Simulation summary

HSE06@PBE run on Mg₂SnZn₃S₃Se₃ in #157 finished: calculated band gap = 1.43 eV